{"compound": "Mo", "space_group": "Im-3m, cubic", "system": "B occupying an interstitial site at a ⟨100⟩ dislocation of edge character, Burgers vector ⟨100⟩, line along ⟨011⟩, glide plane (011), one defect per 8.9 Å of line", "method": "RPBE on PBEsol geometries", "remark": "the same calculation in r2SCAN missed its lab check in other metals", "binding energy to the dislocation (positive if they attract) [eV]": 3.09}
{"compound": "W", "space_group": "Im-3m, cubic", "system": "F occupying an interstitial site at a ⟨100⟩ dislocation of edge character, Burgers vector ⟨100⟩, line along ⟨011⟩, glide plane (011), one defect per 8.9 Å of line", "method": "GGA-PBEsol", "remark": "the same calculation in r2SCAN missed its lab check", "binding energy to the dislocation (positive if they attract) [eV]": 4.87}
{"compound": "Si", "space_group": "Fd-3m", "system": "Ga on Si's site at the Frank partial of interstitial type, Burgers vector 1/3⟨111⟩, line along ⟨110⟩, fault plane (111), core structure: 5/7 ring, with every atom fourfold, one defect per 15.4 Å of line", "method": "r2SCAN meta-GGA", "remark": "this method missed its lab check", "binding energy to the dislocation (positive if they attract, Fermi level 0.16 eV above the valence band) [eV]": 0.63, "binding energy to the dislocation (positive if they attract, Fermi level 0.42 eV above the valence band) [eV]": 0.48}
{"compound": "GaN", "space_group": "P6_3mc, hexagonal", "system": "Fe replacing Ga at a mixed edge–screw threading dislocation with an a+c Burgers vector, Burgers vector 1/3⟨11-23⟩, line along [0001], glide plane (1-100), lowest core structure found, one defect per 10.4 Å of line", "method": "r2SCAN meta-GGA", "remark": "this method missed its lab check in Si; may not be converged with the cell's size; the clean core glided as it trapped holes", "binding energy to the dislocation (positive if they attract, Fermi level 0.5 eV above the valence band) [eV]": 1.17, "binding energy to the dislocation (positive if they attract, Fermi level 1.99 eV above the valence band) [eV]": 1.00}
{"compound": "Ir", "space_group": "Fm-3m, cubic", "system": "Mo_Ir at the 60° 1/2⟨110⟩ dislocation, Burgers vector 1/2⟨110⟩, line along ⟨110⟩, glide plane (111), one defect per 8.1 Å of line", "method": "RPBE on PBEsol geometries", "remark": "the same calculation in r2SCAN missed its lab check in other metals", "binding energy to the dislocation (positive if they attract) [eV]": 0.25}
{"compound": "GaAs", "space_group": "F-43m, cubic", "system": "substitutional As on the Ga site at the Ga-core vacancy-type Frank partial, Burgers vector 1/3⟨111⟩, line along ⟨110⟩, fault plane (111), lowest core structure found, one defect per 16.0 Å of line", "method": "HSE06 on r2SCAN geometries", "remark": "the same calculation in r2SCAN missed its lab check in Si", "binding energy to the dislocation (positive if they attract, Fermi level at mid-gap, charge 0 at the core and +1 in the bulk) [eV]": 1.94, "binding energy to the dislocation (positive if they attract, charge +2) [eV]": 1.39, "binding energy to the dislocation (positive if they attract, charge 0) [eV]": 2.11}
{"compound": "SiC", "space_group": "P6_3mc, hexagonal", "system": "nickel on the silicon sublattice at the Si core of a basal 30° Shockley partial, 4H polytype, Burgers vector 1/3⟨1-100⟩, line along ⟨11-20⟩, glide plane (0001), core structure: glide set, with its core atoms paired along the line, one defect per 12.3 Å of line", "method": "dielectric-dependent r2SCAN hybrid on r2SCAN geometries", "remark": "the same calculation in r2SCAN missed its lab check in Si", "binding energy to the dislocation (positive if they attract, Fermi level at mid-gap, charge 0 at the core and -1 in the bulk) [eV]": 1.45}
{"compound": "Ni", "space_group": "Fm-3m, cubic", "system": "Ge_Ni at the 1/2⟨110⟩ edge dislocation, Burgers vector 1/2⟨110⟩, line along ⟨112⟩, glide plane (111), one defect per 8.7 Å of line", "method": "RPBE", "remark": "the same calculation in r2SCAN missed its lab check", "binding energy to the dislocation (positive if they attract) [eV]": 0.18}